At the DFT-r2SCAN level, a Sc dopant on a Ga site paired with a Ge dopant on a Ga site in wurtzite GaN (charge +1) (remark: such values missed their lab check) shows a defect-induced change in the 1s binding energy of one nitrogen atom 1.1 Å from the center of the defect (initial-state model, relative to the perfect crystal) of 0.50 eV, an initial-state N 1s core-level shift (CLS) in binding energy vs. pristine bulk, mean over 2 atoms 2.5 Å from the defect centre of 0.95 eV, an initial-state N 1s BE shift vs. pristine bulk (one atom at 2.6 Å from the defect center, lower-valued of 2 distinct environments there) of -0.08 eV, an initial-state ΔEB(N 1s) w.r.t. perfect crystal (one atom at r = 2.6 Å from defect center, higher-valued of 2 site types at this r) of -0.01 eV, a defect-induced change in the 1s binding energy of one nitrogen atom 3.3 Å from the center of the defect (initial-state model, relative to the perfect crystal) of 0.91 eV and an initial-state N 1s BE shift vs. pristine bulk (one atom at 3.5 Å from the defect center, lower-valued of 2 distinct environments there) of -0.15 eV.